With HSE06, we obtain for orthorhombic TaCo$_{2}$B$_{4}$ (#71) (remark: without LO-TO splitting) a top zone-centre optical mode of 837 cm⁻¹.
Calculations on orthorhombic Ba$_{4}$Hf$_{3}$TiO$_{12}$ (#38) with SevenNet-l3i5 (machine-learned potential) (remark: without LO-TO splitting) yield a top zone-centre optical mode of 698 cm⁻¹.